Calculated properties

* cobalt (Pm3̄n): PBEsol DOS near E_F (about ±0.2 eV) 1.160 states/eV per atom, spin polarization P close to the Fermi level -75.19 %, polycrystalline shear modulus in the Voigt-Reuss-Hill approximation 77.18 GPa, Hill Young's modulus E_H 208.6 GPa, elastic tensor component C11 438.9 GPa, elastic tensor component C12 131.8 GPa; vs observed: Co (P63/mmc): shear modulus 80 GPa (298 K); Co (α (hcp), P63/mmc): Young's modulus 210 GPa
* Ir₄Ni₃Ag (P4̄m2), on the lattice of Co4Ni3Ag: PBEsol DOS near E_F (about ±0.2 eV) 0.909 states/eV per atom
* YScAu₂Ge₂ (P3m1): MS-PBEl (remark: doubtful: the average over energy may be far from the value at the Fermi level itself, and can even change the other way) DOS near E_F (about ±0.2 eV) 0.291 states/eV per atom
* Ir2AgZn5 (I4/mmm), on the lattice of Ir2CuZn5: vdW-DF-C09 DOS near E_F (about ±0.2 eV) 0.327 states/eV per atom
* Hf₆SnBi₂ (P6̄2m): HISS DOS near E_F (about ±0.2 eV) 0.271 states/eV per atom
* Pt2Co3Si4 (P3m1): HISS DOS near E_F (about ±0.2 eV) 0.360 states/eV per atom
* Fe5CoSi2 (P-4m2): r2SCAN DOS near E_F (about ±0.2 eV) 0.575 states/eV per atom, spin polarization P close to the Fermi level -27.94 %, largest on-site spin moment 2.693 μB
* 1T-niobium diselenide, +1.2% uniaxial strain along [11-20]: r2SCAN+rVV10 DOS near E_F (about ±0.2 eV) 0.612 states/eV per atom, Fermi-surface average of v_F 4.467 10⁵ m/s, energy difference ΔE with respect to the unstrained lattice 1.142 meV atom⁻¹, uniaxial tensile stress (negative in compression) 1.397 GPa